{"compound": "amorphous ternary oxide containing gallium and zinc in a mole ratio of 5 to 1", "system": "Ga atom (neighbours O at 1.79, 1.81, 1.84 and 1.88 Å; nearest metal Ga at 2.71 Å), quenched, defect-free, sample ID 8", "method": "LAK ΔSCF on r²SCAN geometries", "remark": "not checked against measurements; a learned potential made the glass", "core-level Ga 2p binding-energy shift (relative to its element's mean in the defect-free film) [eV]": -0.37}
{"compound": "amorphous Ga2O3 (a-Ga2O3)", "system": "Ga atom (with a share of the trapped electrons; neighbours O at 1.88, 2.01, 2.04 and 2.34 Å; nearest metal Ga at 2.64 Å; 1.67 Å from the defect) at an O vacancy (charge 0; the missing O was bonded to 3 Ga; nearest metals Ga at 1.7 Å, Ga at 1.7 Å, Ga at 2.1 Å, Ga at 3.1 Å and Ga at 3.2 Å)", "method": "HSE06 ΔSCF on r²SCAN geometries", "remark": "not checked against measurements; a learned potential made the glass", "core-level Ga 2p binding-energy shift (relative to its element's mean in the defect-free film) [eV]": -0.86}
{"compound": "amorphous ternary oxide containing gallium and zinc in a mole ratio of 2 to 1", "system": "Ga atom (with a share of the trapped electrons; neighbours O at 1.86, 1.86 and 1.97 Å; nearest metal Ga at 2.57 Å; 1.44 Å from the defect) at an O vacancy (charge 0; the missing O was bonded to 2 Ga and 1 Zn; nearest metals Ga at 1.4 Å, Zn at 1.7 Å, Ga at 1.8 Å, Zn at 3.3 Å and Ga at 3.5 Å)", "method": "HSE06 ΔSCF on r²SCAN geometries", "remark": "not checked against measurements; a learned potential made the glass", "core-level Ga 2p binding-energy shift (relative to its element's mean in the defect-free film) [eV]": -0.35}
{"compound": "amorphous ternary oxide containing indium and gallium in a mole ratio of 1 to 5", "system": "Ga atom (with a share of the trapped electrons; neighbours O at 1.89, 1.92 and 2.09 Å; nearest metal In at 2.66 Å; 2.71 Å from the defect) at interstitial H (charge -1; as a hydroxyl; nearest metals Ga at 2.5 Å, In at 2.7 Å, Ga at 2.7 Å, Ga at 2.9 Å and Ga at 2.9 Å)", "method": "r²SCAN ΔSCF", "remark": "not checked against measurements; a learned potential made the glass; metals trap two of the electrons, and in HSE06 such forms are almost never as stable as charge +1; without the cell's charged background, about 0.2 eV higher per unit of positive charge", "core-level Ga 2p binding-energy shift (relative to its element's mean in the defect-free film) [eV]": -0.41}